Within HSE06 hybrid DFT, Hf on In's site next to N on O's site in bixbyite In2O3 (Ia-3) (in its lowest form at each charge) (remark: the pair may not be bound; the supercell may bias an open shell's anisotropy; a charge isn't stable at this strain; not checked against measurements) is found to have a (+1/0) transition level above the valence band maximum under -2% biaxial (001) in-plane strain, for the lowest-energy orientation of 1.433 eV, a (+1/0) transition level above the valence band maximum under +2% biaxial (001) in-plane strain, for the lowest-energy orientation of 1.486 eV and a Fermi level above E<sub>V</sub> at which the stable charge state changes between +1 and 0, for the lowest-energy defect orientation at -1% strain under uniaxial stress along [110] of 1.448 eV.

F in an interstitial position neighboring a substitutional Al atom in germanium (Ge) (in its lowest form at each charge) was studied in HSE06 hybrid DFT (remark: it may have changed its form), where its (0/-2) transition level above the valence band maximum under -2% biaxial (001) in-plane strain, for the lowest-energy orientation equals 0.453 eV.